β-silicon nitride, technetium-on-silicon substitution (TcSi), charge +1, spin 1, about Cs symmetry, nucleus: Si with 4 N at 1.72 to 1.76 Å, 3.23 Å from the atom with the most spin, mean of 2 alike
functional: r²SCAN on HSE06 geometries
net unpaired spin inside the atomic Voronoi polyhedron: 0.012 electrons

gas-phase protolysis Ta((CH3)3CN)(N(CH3)2)3 + H2O2 → Ta((CH3)3CN)(N(CH3)2)2(OOH) + HN(CH3)2
functional: ωB97X-D3(BJ)
activation entropy ΔS‡ at 298 K and 1 bar for the singlet pathway from isolated reactants: -184.4 J/(mol K)
zero-point vibrational energy contribution to the enthalpy of activation from separated reactants along the singlet path: 1.0 kJ/mol

zirconium silicate (ZrSiO4) (I41/amd), zirconium vacancy (VZr), spin magnetic moments of 0 and 1 μB in charge states -2 and -3, respectively
functional: DFT-HSE06
remark: a lower electronic state was found; one charge is never the lowest (negative U); one vibration describes it poorly; such values missed their lab check
Huang–Rhys factor in charge state -2, starting from the geometry of charge state -3: 27
ħΩ (charge -2, -2/-3 configuration coordinate): 99 meV
Huang–Rhys factor in charge state -3, starting from the geometry of charge state -2: 130
ħΩ (charge -3, -2/-3 configuration coordinate): 33 meV

HfSiO4 (I41/amd), Cu on Hf's site, charge -1, spin 1, about C2v symmetry
functional: PBEsol on HSE06 geometries
net spin magnetization summed over all Cu sites: 0.94 electrons
net spin magnetization summed over all Hf sites: 0.01 electrons
net spin magnetization summed over all O sites: 1.03 electrons
net spin magnetization summed over all Si sites: 0.02 electrons